Computed values

When a Hf-for-Sn substitution in O4Sn2Ti [P4_2/mbc] (1-in-8 replacement) is calculated with DFT (PBEsol) (remark: doubtful), the substitution energy is -1.86 eV. When ordered Cd0.875Zn0.125Se0.625Te0.375 [P3m1] is calculated with DFT (r2SCAN), the lattice parameter along the a axis is 4.406 Å and the length of lattice vector c is 28.93 Å. When Sr3Bi2 [P-3m1] is calculated with r²SCAN0, the computed largest eigenvalue gap in the neighborhood of the Fermi level is 1.538 eV and the computed energy of the lowest unoccupied state relative to the highest occupied state is 1.538 eV. We ran M06-HF on a neutral P-on-Sb antisite (next to 4 Ga) in Ga3AlP2Sb2 [Pm] (32-atom cell) and found that its computed largest eigenvalue gap in the neighborhood of the Fermi level is 5.075 eV and its computed energy of the lowest unoccupied state relative to the highest occupied state is 5.075 eV. We ran DFT (LDA) on a Bi-for-Te substitution (site 1 of 2) in NbSe6Te2W3 [P3m1] (1-in-6 replacement) (remark: doubtful: the average over energy may be far from the value at the Fermi level itself, and can even change the other way) and found that its density of electronic states g(E) within roughly 0.4 eV on either side of the Fermi level is 0.417 states/eV per atom. When As4BeMgSn2 [I-4] is calculated with hybrid DFT (HSE06), the computed lowest direct bandgap is 1.236 eV. We ran PET-OMAD-S (machine-learned potential) on a neutral vacant Sc site (14-fold site) in AsSc5Si2 [Fmmm] (32-atom cell, chemical potentials of the pure elements) and found that its formation energy is 1.57 eV. We ran HSE03 on the (10-10) face of ordered Ta1.5Nb1.5Pt [R32] (8.4 Å thick) and found that its computed energy band gap is 0.00 eV. When Sc2PdAu [P4/mmm] is calculated with DFT (r2SCAN), the mean Fermi speed is 5.855 10⁵ m/s. We ran MS2 on ClFH8N2 [F-43m] and found that its ΔEf is -0.69 eV/atom. When neutral Ta on the Nb site (next to 10 Co, 2 Cu, 3 Nb and 1 Ta) in ordered Ta0.5Nb1.5Co3Cu [Cm] (36-atom cell, chemical potentials of the pure elements) is calculated with DFT (r2SCAN), the formation energy is -0.21 eV. When a neutral vacant In site (site 1 of 2) in ordered In0.4Ga0.6P0.8Sb0.2 [P1] (30-atom simulation cell) is calculated with DFT (PBEsol) (remark: doubtful), the net spin magnetisation per cell is 0.250 Bohr magnetons and the maximum local spin moment is 0.081 Bohr magnetons. We ran hybrid DFT (HSE06) on neutral Ir on the Al site in AlIrLiNb [F-43m] (32-atom simulation cell) and found that its computed energy of the lowest unoccupied state relative to the highest occupied state is 0.000 eV, its net spin magnetisation per cell is 2 Bohr magnetons and its maximum local spin moment is 1.140 Bohr magnetons. We ran DFT (PBEsol) on the (100) face of B2CrW [I4_1md] (6.0 Å thick) and found that its workfunction is 4.74 eV. We ran r²SCAN+D4 on ordered Cd0.6Zn0.4S0.2Se0.8 [R3m] and found that its computed lowest direct bandgap is 1.180 eV. We ran EAM (force field) on PdPt2Ti2 [P4/mbm] and found that its volume per atom is 16.9 Å³/atom.